Simulation summary

LDA (VWN) gives GaSb (space group P2/m, monoclinic) a density of states within about 0.2 eV of the Fermi energy of 0.458 states/eV per atom and a mean carrier speed at the Fermi energy of 10.34 10⁵ m/s.
PBEsol predicts that Ag₃Cu (space group Pmmn, orthorhombic) has a density of states within about 0.2 eV of the Fermi energy of 0.304 states/eV per atom, a G_VRH of 34.02 GPa, a Young's modulus (Voigt–Reuss–Hill average) of 93.67 GPa, a ν (Hill average) of 0.377, a longitudinal sound speed in the polycrystalline material of 4.061 km s⁻¹ and a shear sound speed (polycrystalline) of 1.807 km s⁻¹.
MS2 predicts that Mn₂N (space group Pnnm, orthorhombic) (+1% isotropic strain within the (001) plane) has a density of states within about 0.2 eV of the Fermi energy of 0.515 states/eV per atom, a spin polarisation of the electronic states near the Fermi level of -8.77 % and a largest local spin magnetic moment μ_spin of 2.463 Bohr magnetons. As measured, unstrained Mn2N (orthorhombic, Pbcn) has an ordered moment of 1.6 μB (for Mn, 120 K).
HSE06 predicts that MgAu5 (space group P-62m) has a density of states within about 0.2 eV of the Fermi energy of 0.224 states/eV per atom.